compound, space group, functional, "E_mix (ref. LiSc2NbN4 and NaSc2NbN4, both Fmm2) [meV per atom]"
NaLi2Sc6Nb3N12, Fmm2, r2SCAN, -0.067